Simulation summary

Σ5 (210) boundary in molybdenum | LDA (VASP, on a learned potential's structure, mesh ang: 45) | grain boundary formation energy: 2.157 J/m²
Sb substituting for Ge in plane 3 (site 2, 3 Ge and 1 Si neighbors) at the a-Ni0.50(Si,Ge)0.50/Si0.5Ge0.5 interface, sample 3 | HSE06+SOC | ΔE_seg (bulk reference): -0.88 eV | electron SBH shift: -0.438 eV
oxygen migration along the O–Si⁴⁺–O path in a-SiO2 (model D, site 80, Si–O–Si angles 128° and 124°) | HSE06 (VASP, on a learned potential's structure) | formation energy E_f relative to the atom in bulk crystalline Si: 4.18 eV
a-Ti0.50(Si,Ge)0.50/Si0.5Ge0.5 junction doped with B at Ge site 5 of atomic plane 1 (neighbouring atoms: 4 Ti and 2 Ge, wide sample 9) | HSE06 (our DFT code, unrelaxed) | ΔE_seg (bulk reference): -0.25 eV | electron SBH shift: 0.038 eV
O/Ag(111) at -4% strain | HSE06 (VASP, free layers: 2, layers: 4) | oxygen adsorption energy (θ = 1/4 ML): 0.12 eV | work-function change Δφ at 1/4 monolayer: 1.62 eV
antimony migrating across the O–Si(IV)–O unit around site 105 (144° and 167° Si–O–Si bridges) in SiO2 glass with a single oxygen vacancy | HSE06 hybrid DFT | formation energy E_f relative to the atom in bulk crystalline Si: 3.44 eV | reaction energy ΔE for the diffusion step: -0.630 eV
Al substituting for Si in plane 3 (site 1, 4 Si neighbors) at the a-Ti0.50Si0.50/Si interface, sample 2 | r²SCAN (our DFT code, on VASP's structure) | ΔE_seg (bulk reference): -1.07 eV | electron SBH shift: 0.250 eV
O/Ti(0001) (37 L O2 at 400 K) | kinetic Monte Carlo on r²SCAN (VASP) | O coverage: 0.51 ML
S migration along the Si⁰-Si²⁺-O path at the Si(001)/SiO2 interface under -1.5% strain (model B, entry 58, Si-Si bond length 2.36 Å, Si-O-Si bond angle 157°) | r²SCAN (VASP, on a learned potential's structure) | activation barrier E_a for the diffusion jump: 3.54 eV
Li migration in the +1 charge state along O-Si⁴⁺-O at the Si(001)/SiO2 interface (model A, around site 30, Si-O-Si angles 161° and 154°) | HSE06 (CP2K, on relaxed structures) | activation barrier E_a for the diffusion jump: 0.9 eV
antimony replacing silicon at site 3 (surrounded by 4 Co and 2 Si) in atomic plane 1 of sample 2 of an amorphous Co0.50Si0.50 contact on silicon | r2SCAN meta-GGA | ΔV on dopant incorporation: 9.54 Å3 | residual energy (dopant removed): 0.00026 eV | absolute residual volume change after dopant removal: 0.0085 Å3
oxygen on Cu(111) at +7.5% strain | HSE06 (VASP) | oxygen adsorption energy (θ = 1/4 ML): -1.27 eV | energy of adsorption of additional oxygen from 1/4 up to 1/2 monolayer coverage: -0.38 eV | work-function change Δφ at 1/4 monolayer: 0.78 eV